Within PBEsol on r2SCAN geometries, interstitial O (1.8 Å into the amorphous HfO2 from the electrode's outer plane; nearest its centre are O at 0.0 Å, Al at 1.8 Å and Hf at 2.0 Å) in a stack of amorphous HfO2 sandwiched between Ti3AlC(001) electrodes (remark: atoms' shifts narrowly missed their lab check; one small model of the interface; the stack's own moments are left out) is found to have an initial-state Al 2p binding energy shift due to the defect, for a single atom 1.8 Å from the defect centre of 0.42 eV, an initial-state Hf 4f binding energy shift due to the defect, for a single atom 2.0 Å from the defect centre of 0.06 eV, an initial-state Hf 4f binding energy shift due to the defect, for a single atom 2.1 Å from the defect centre of -0.06 eV, an initial-state contribution to the defect-induced O 1s binding-energy shift ΔE_B, averaged over 2 atoms 2.7 Å from the defect center (algebraically lower of 2 distinct shifts at that distance) of -0.17 eV, a defect-induced chemical shift of the oxygen 1s binding energy (initial state, one atom, higher-valued of 2 environments at 2.7 Å from the defect centre) of -0.03 eV and an initial-state O 1s binding energy shift due to the defect, for a single atom 2.8 Å from the defect centre of -0.09 eV.